HSE06 ΔSCF on r²SCAN+rVV10 geometries predicts that a surface Hf atom (bonded to 5 O, and to O of the adsorbate; 2.9 Å below the adsorbate-free surface's top heavy atom) beside intact adsorbed Ti(OMe)4 on non-crystalline HfO2 carrying 6.7 OH per nm² of surface (coverage 0.84 per nm²) (remark: its lab check passed, but had no case like this; one small patch, and a learned potential made the glass; a bond of the surface opens; less sure for a transition metal in a compound) has a core-level Hf 4f7/2 binding-energy shift (relative to the substrate's own line) of 0.34 eV.
transition-state theory on r²SCAN+rVV10 predicts that the reaction Si-O + H2 → Si-H + H-O of one molecule with one Si-O bond in amorphous-phase Zn2SiO4 (at one 1.61 Å bond picked as typical, with the attacked Si bonded to 4 O, and the leaving O to 1 Si and 2 Zn at angles of 118° and 148° to the bond) (remark: not checked against measurements; a learned potential made the glass; other bonds change too; the search is unsure in glasses with a metal; reducing the cations instead may be far more favourable; the highest of 2 saddles; rough, as the saddle's unstable mode wasn't resolved; the attacked bond doesn't fully break; a higher saddle may lie on the way; no tunnelling or back reaction) has a log10 of the rate constant in s⁻¹ (once the molecule is beside the bond, 400 °C) of -3.6, a log10 of the rate per bond in s⁻¹ (in equilibrium with the gas at 1 bar, 400 °C) of -8.5, a log10 of the rate constant in s⁻¹ (once the molecule is beside the bond, 900 °C) of 2.8 and a log10 of the rate per bond in s⁻¹ (in equilibrium with the gas at 1 bar, 900 °C) of -2.2.
optB88-vdW//rev-vdW-DF2 gives adsorbed H2O2 on Ir(111) bearing 1.9 preadsorbed 1,1,1,5,5,5-hexafluoroacetylacetonate (hfac) groups per nm² (1.61 nm² cell, hfac: hexafluoroacetylacetonate) (remark: the same calculation in rev-vdW-DF2 missed its lab check on clean surfaces; an adsorbed state may be short-lived) an adsorption energy (negative if bound) of -0.93 eV.
transition-state theory on RPBE//r²SCAN+rVV10 predicts that the reaction Ga(CH3)2* → GaCH3* + CH3* (decomposition of an adsorbed fragment; the group's CH3 moves to a surface Al atom that is three or more bonds from its site, and its Ga atom bonds to a surface N atom that is two bonds from its site) at two bonded surface atoms (Al-H and N-Ga(CH3)2) on otherwise clean AlN(10-10) (1.23 nm² cell) (remark: r2SCAN+rVV10 missed its lab check on barriers) has a log10 of the rate constant of crossing the barrier in s⁻¹ (1100 °C) of 11.3, a log10 of the rate constant of crossing the barrier in s⁻¹ (1350 °C) of 11.4 and a log10 of the rate constant of crossing the barrier in s⁻¹ (1600 °C) of 11.5.
harmonic transition-state theory on r²SCAN+rVV10//rev-vdW-DF2 gives the reaction Si3H8* → SiH3SiH2* + SiH3* on Si-terminated CoSi2(111) precovered with 3.4 acac per nm² (1.49 nm² cell, acac: acetylacetonate) (remark: the same calculation in rev-vdW-DF2 missed its lab check on clean surfaces' barriers; the layer has a lower arrangement that the search missed; the barrier may be too low, as DFT didn't follow the whole path) a log10 of the forward rate constant in s⁻¹ (200 °C) of 0.9, a log10 of the forward rate constant in s⁻¹ (300 °C) of 2.7, a log10 of the forward rate constant in s⁻¹ (400 °C) of 4.0 and a log10 of the reaction probability per collision from the gas (300 °C, if the layer doesn't block it) of -11.0.
ωB97X-D3(BJ) gives the gas-phase conversion of SiBr4 to PH2SiBr3 via protonolysis by PH3 with release of HBr a Si-Br distance (reacting bond in the first reactant) of 2.18 Å, a Si-Br Mayer bond order (reacting bond in the first reactant) of 1.26, a Hirshfeld charge on the Si in the first reactant of 0.25 e, a H-P distance (reacting bond in the second reactant) of 1.42 Å and a H-P Mayer bond order (reacting bond in the second reactant) of 0.98.
harmonic transition-state theory on RPBE//rev-vdW-DF2 predicts that the reaction Co(CH3N(CH3)CH2CHN(CH3)CH3)Cl* → CoCl* + CH3N(CH3)CH2CHN(CH3)CH3* on Co(0001) (remark: an earlier saddle may be higher) has a log10 of the forward rate constant in s⁻¹ (200 °C) of 4.2, a log10 of the forward rate constant in s⁻¹ (300 °C) of 5.8 and a log10 of the forward rate constant in s⁻¹ (400 °C) of 6.9.
RPBE gives O-for-N substitution at the Σ = 5 (310)[001] symmetric tilt GB in rock-salt-structured TiN (one solute atom per 0.57 nm²) (remark: not checked against measurements) a Rice-Wang change in the work of separation per solute atom (negative if embrittling) (solute left where the cleavage finds it) of 0.36 eV.
G0W0@ωB97X-D3(BJ)//ωB97X-D3(BJ) gives gaseous Si2 (name: disilicon) (remark: not checked against measurements) a binding energy of occupied level 7 (counted from the highest, with levels of like energy grouped) of 17.2 eV.
HSEsol predicts that N_O–H_i in sinoite (Si2N2O) (in its lowest form at each charge) (remark: not checked against measurements) has a relaxation volume (charge +1, Fermi level at the valence band top) of -1.3 Å³ and a relaxation volume (charge +1, Fermi level at the conduction band bottom) of 8.1 Å³.
r²SCAN-D4/SMD//B3LYP-D4 predicts that the rupture of the Si–N bond of Si(NHSiH3)F2-NHSiH3 (a molecular model of silicon nitride) by the HF2⁻ anion together with the NH4⁺ cation in water (3 further explicit waters, etchant at 1 mol/L, its parts already together, associative path) (remark: this method missed its lab check) has a Gibbs energy of the reactant complex relative to the separated reactants (25 °C) of 20.9 kJ/mol, a Gibbs energy of the first transition state relative to the separated reactants (Si-F forms, 25 °C) of 31.7 kJ/mol, a Gibbs energy of the first intermediate relative to the separated reactants (adduct, 25 °C) of -2.8 kJ/mol, a Gibbs energy of the second transition state relative to the separated reactants (2 H transfers, 25 °C) of 7.2 kJ/mol, a Gibbs energy of the second intermediate relative to the separated reactants (adduct, 25 °C) of -8.5 kJ/mol and a Gibbs energy of the third transition state relative to the separated reactants (Si-F forms, 25 °C) of 9.3 kJ/mol.
DFT-r2SCAN gives an O atom (bonded to 3 Ga and 1 Zn; 2.44 Å from the defect) at an O vacancy holding one H (charge -1; as H on metal; the missing O was bonded to 3 Ga; nearest metals Ga at 1.7 Å, Ga at 1.8 Å, Ga at 2.2 Å, Zn at 2.9 Å and Ga at 3.1 Å) in gallium zinc oxide (amorphous, 2 Ga per 1 Zn) (remark: such values missed their lab check; a learned potential made the glass; metals trap two of the electrons) a quadrupole coupling C_Q of ¹⁷O of -2.70 MHz and a field-gradient asymmetry η of 0.47.
DFT-r2SCAN gives GaP:Cd (F-43m, [Cd] = 1.5×10²¹ cm⁻³, 6.25% of the Ga sublattice) (periodic array of neutral dopants, at the undoped r2SCAN lattice) (remark: the same calculation in HSE06 missed its lab check) a change from spin-orbit coupling in the optical effective mass (undoped host with as many holes in rigid bands) of 3 %.
rev-vdW-DF2 predicts that the reaction Ru(tmm)(CO)3* → Ru(tmm)(CO)2* + CO* on Al-terminated RuAl(100) precovered with 16.1 H per nm² (1.61 nm² cell, tmm: trimethylenemethane) (remark: this method missed its lab check on clean surfaces' barriers) has an activation barrier from the adsorbed reactant of 0.30 eV, an energy of the transition state relative to the gas-phase reactant of -1.91 eV and an energy of the transition state less that on the clean surface, both relative to the gas of -0.74 eV.
PBE0-D3(BJ)//ωB97X-D3(BJ) gives the gas-phase dissociative ionization e⁻ + PtCl2(tmeda) → PtCl(tmeda) + Cl⁺ + 2 e⁻ (tmeda: tetramethylethylenediamine) (remark: not checked against measurements) a thermochemical threshold energy at 0 K of 17.01 eV.
LAK on r²SCAN geometries predicts that ZnTe (F-43m) with Cl on 6.25% of the Te sites (1.1×10²¹ cm⁻³) (periodic array of neutral dopants, at the undoped r2SCAN+rVV10 lattice, no spin-orbit coupling) (remark: not checked against measurements) has a number of free electrons per dopant of 1.
transition-state theory with Eckart tunneling on r²SCAN-D4//ωB97X-D3(BJ) predicts that the gas-phase reaction Cu(Me-amd) + H → Cu(CH3NC(CH3)NCH2) + H2 (Me-amd: N,N'-dimethylacetamidinate) (remark: not checked against measurements; in ωB97M-V at 300 °C it's limited by collisions, so only an upper bound; overstated, as the saddle lies below the reactants) has a log10 of the rate constant in cm³ molecule⁻¹ s⁻¹ (100 °C, high-pressure limit) of -8.7, a log10 of the rate constant in cm³ molecule⁻¹ s⁻¹ (200 °C, high-pressure limit) of -8.6, a log10 of the rate constant in cm³ molecule⁻¹ s⁻¹ (300 °C, high-pressure limit) of -8.6 and a log10 of the rate constant in cm³ molecule⁻¹ s⁻¹ (400 °C, high-pressure limit) of -8.5.
r²SCAN+rVV10 predicts that tetragonal SrTiO3(001) with a TiO2 top layer, originally bare, after O-to-Cl substitution of 5.0 O per nm² at 2 Cl per replaced O (1.21 nm² cell) (remark: a rebuilt layer, which a real surface needn't reach; from a provisional projection) has a mean ICOHP of the intact back bonds to O before the modification (lifted surface Sr bonded to 5 Cl of the added atoms) of -0.65 eV and a mean ICOHP of the intact back bonds to O after the modification (lifted surface Sr bonded to 5 Cl of the added atoms) of -0.68 eV.
LAK with a full core hole on r²SCAN geometries gives an O atom (neighbours Ga at 1.87 Å (which has 4 O), Zn at 1.93 Å (4 O), In at 2.23 Å (6 O); 1.43 Å from the defect) at an O vacancy (charge +2; the missing O was bonded to 2 Ga and 1 Zn; nearest metals Zn at 2.0 Å, Ga at 2.3 Å, Ga at 2.6 Å, In at 3.0 Å and Ga at 3.7 Å) in a-InGaZnO (In:Ga:Zn = 1:4:1) (remark: such values missed their lab check; a learned potential made the glass; includes a lasting rearrangement of the glass) a shift of the onset of the O K-edge absorption (relative to the same atom without the defect) of 0.29 eV and a shift of the centroid of the O K-edge absorption (relative to the same atom without the defect) of -0.71 eV.
LAK on r²SCAN geometries predicts that a Ga atom (bonded to 4 O; 3.01 Å from the defect) at an O vacancy holding two H (charge 0; as two H on metals; the missing O was bonded to 1 In and 2 Ga; nearest metals Ga at 2.0 Å, In at 2.0 Å, Ga at 2.4 Å, Ga at 3.0 Å and Ga at 3.2 Å) in amorphous In-Ga oxide (In:Ga = 1:5) (remark: such values missed their lab check; a learned potential made the glass; the sign means little, as η is near 1) has a quadrupole coupling C_Q of ⁷¹Ga of -15.6 MHz.
DD-r²SCAN predicts that C_O–Ga_Hf in ordered Hf0.5Zr0.5O2 (Pc) (an ordered alloy, in its lowest form at each charge) (remark: not checked against measurements) has a lowest principal value of the elastic dipole (positive if it expands the crystal) (charge +1, Fermi level at the valence band top) of -2.7 eV, a middle principal value of the elastic dipole (positive if it expands the crystal) (charge +1, Fermi level at the valence band top) of 4.9 eV and a highest principal value of the elastic dipole (positive if it expands the crystal) (charge +1, Fermi level at the valence band top) of 10.0 eV.
ωB97M-V//r²SCAN+rVV10 predicts that Si2H6 on the (101) surface of α-cristobalite SiO2 carrying 4.9 F atoms per nm² (coverage 0.61 per nm², intact) (remark: not checked against measurements) has an adsorption energy (negative if bound) of -0.34 eV.
HISS gives O interstitial in amorphous In-Ga-Zn-O (In:Ga:Zn = 2:1:1) (at a site where it rests at charge 0 as a peroxide ion, with O bonded to In at 2.18 Å, Ga at 2.19 Å, In at 2.24 Å, and O bonded to In at 2.11 Å) (remark: a learned potential made the glass; not checked against measurements, and a related check on crystals missed; a single hole may be bound too weakly; one site in one model; a lower form of another sort isn't counted) a transition level below conduction band (0/-1) of 0.29 eV, a transition level below conduction band (-1/-2) of 2.06 eV, a transition level above valence band (0/-1) of 2.94 eV and a transition level above valence band (-1/-2) of 1.17 eV.
DFT-PBEsol predicts that P_Se in 2H-WSe2 (P63/mmc) (2H polytype, at the measured lattice, charge 0, C3v symmetry, local vibrational mode: the highest of 2, 2-fold degenerate) has a harmonic wavenumber of 355 cm-1.
r²SCAN molecular dynamics predicts that one impact of a neutral 50 eV Ar atom on H-Si(100)(2×1) with one Si-H bond on each dimer atom (incident at 75° from the normal, on a line that passes 1.61 Å from H 1.4 Å above the top and 0.75 Å from H 1.4 Å above the top, slab at 0 K, depths below the host's highest atom, negative above it) (remark: one trajectory, not a mean) has a gain in potential energy (at 0.8 fs) of 0.00 eV, a gain in potential energy (at 5 fs) of 0.01 eV, a gain in potential energy (at 9.2 fs) of 0.02 eV, a gain in potential energy (at 13.4 fs) of 0.00 eV, a gain in potential energy (at 17.6 fs) of -0.01 eV and a gain in potential energy (at 21.7 fs) of -0.02 eV.
DFT-r2SCAN predicts that V_Ga near the interface of SiO2 on polar Al0.25Ga0.75N surfaces (5.8 Å into the Al0.25Ga0.75N from interface 1, the metal face, (0001), of Al0.25Ga0.75N against SiO2, at a site bonded to 4 N) (remark: one site in one model; a metastable level in HSE06; the defect moves or rebonds away from this site; includes a wider rearrangement of the stack; not converged with the cell's size; an unsure charge correction; a broken-symmetry spin state; the same calculation in HSE06 missed its lab check) has a transition level above valence band of Al0.25Ga0.75N (+3/+1) of 0.25 eV.
DFT (LDA) gives non-centrosymmetric orthorhombic Pca21 ZrO2 with S on 6.25% of the anion positions (stress-free, Zr32O60S4 cell, uniform polarization reversal with the polar and spacer layers swapping roles) (remark: not checked against measurements) a switching barrier of 117.2 meV per formula unit, an energy of the reversed state relative to the start, with the dopants left in place of 84.6 meV per formula unit and a spontaneous polarization (half the charge switched along c) of 57.0 μC/cm².
TASK gives an As vacancy near the interface of pseudomorphic In0.5Ga0.5P on GaAs(001) (4.9 Å into the GaAs from interface 1, at a site bonded to 4 Ga) (remark: one site in one model; a metastable level in HSE06; the same calculation in HSE06 missed its lab check) a transition level above valence band of GaAs (+1/0) of 0.66 eV and a transition level above valence band of GaAs (0/-1) of 0.61 eV.
r²SCAN + harmonic transition-state theory predicts that one additional O atom incorporated in an amorphous Ir45Ta55 matrix (mean over cells, no tunneling) (remark: not checked against measurements; the glass itself settled at a site, which makes this unsure; a most stable site has a host atom moved to another place, and a lower one may have been missed; a site's energy may be too low, if the glass itself settled; for H in metallic glasses such barriers are mostly above the measured ones; a learned potential made the glass; may be off by several orders of magnitude) has a log10 of the diffusivity in m²/s (25 °C) of -45.2, a log10 of the diffusivity in m²/s (100 °C) of -37.5 and a log10 of the diffusivity in m²/s (400 °C) of -23.7.
r²SCAN-D4//ωB97X-D3(BJ) gives gaseous NiMe2(cod) (name: (1,5-cyclooctadiene)dimethylnickel) (remark: not checked against measurements; the double hybrid and the other functionals disagree) a vertical ionization energy of 6.97 eV and an adiabatic electron affinity of 0.26 eV.
harmonic transition-state theory on rev-vdW-DF2 gives the reaction Hf(CpH)(NH2)Cl2* → Hf(CpH)Cl2* + NH2* on Hf/N-terminated HfN(100) (remark: this method missed its lab check on barriers) a log10 of the forward rate constant in s⁻¹ (200 °C) of 4.9, a log10 of the forward rate constant in s⁻¹ (300 °C) of 6.3, a log10 of the forward rate constant in s⁻¹ (400 °C) of 7.3 and a log10 of the backward rate constant in s⁻¹ (300 °C, per site at unit coverages) of 10.0.
binary-encounter-Bethe (BEB) theory on Hartree-Fock orbitals with an ωB97M-V threshold predicts that gaseous Ga(NMe2)3 (name: tris(dimethylamido)gallium) (remark: this method missed its lab check) has a peak total electron-impact ionization cross section of 26.3 Å².